Calculated properties

HSE06 run on alpha-V2Mg2O7, vanadium vacancy, 4e (0.36, 0.74, 0.03) finished: E(0/-1) - E_VBM = 3.24 eV, E_CBM - E(0/-1) = 1.54 eV, E(-1/-3) - E_VBM = 4.17 eV, E_CBM - E(-1/-3) = 0.62 eV, E(-3/-5) - E_VBM = 4.77 eV, E_CBM - E(-3/-5) = 0.01 eV
HSE06 run on ordered Ba0.25Sr0.75F2 (No. 221), interstitial Sr (remark: further charges may be stable) finished: E(+2/0) - E_VBM = 7.90 eV, E_CBM - E(+2/0) = 0.73 eV
r2SCAN+rVV10 with HSE06 band edges run on Au2O7Se2 (No. 32), substitutional N on the O site, Wyckoff 4c, x = 0.12, y = 0.62, z = 0.36 finished: E(+1/0) - E_VBM = 0.38 eV, E_CBM - E(+1/0) = 2.62 eV, E(0/-1) - E_VBM = 1.98 eV, E_CBM - E(0/-1) = 1.02 eV
r2SCAN+rVV10 with HSE06 band edges run on BiPS4 (No. 73), substitutional Cl on the S site, Wyckoff position 16f (0.1, 0.11, 0.5) finished: E(+1/-1) - E_VBM = 1.99 eV, E_CBM - E(+1/-1) = 0.29 eV
HSE06 run on Si2CN4 (No. 41), substitutional Cr on the C site finished: E(+2/+1) - E_VBM = 0.12 eV, E_CBM - E(+2/+1) = 5.67 eV, E(+1/0) - E_VBM = 1.64 eV, E_CBM - E(+1/0) = 4.15 eV, E(0/-1) - E_VBM = 3.98 eV, E_CBM - E(0/-1) = 1.82 eV
r2SCAN with HSE06 band edges run on monoclinic WZnO4, substitutional Sm on the Zn site (remark: further charges may be stable; 4f levels left out) finished: E(+1/0) - E_VBM = 3.92 eV, E_CBM - E(+1/0) = 0.47 eV
HSE06 run on Sn4Zn3BaO12 (No. 204), substitutional La on the Ba site finished: E(+1/0) - E_VBM = 2.95 eV, E_CBM - E(+1/0) = 0.00 eV
r2SCAN with HSE06 band edges run on CaFe2O4-type Co2CaO4, H interstitial finished: E(+1/0) - E_VBM = 2.09 eV, E_CBM - E(+1/0) = 1.47 eV